formula	space group	theory	remark	E$_f$ [eV/atom]
NbVPt3Zn	I4/mmm, no. 139	r2SCAN-L	-	-0.58
BaSrLa$_2$Pt$_8$	Immm, #71	r2SCAN+SOC	doubtful: it includes the strain energy of another functional's geometry	-0.95